Within PBE, CsRbPtCl6 (space group F-43m) is found to have a total (electronic + ionic) dielectric constant of 7.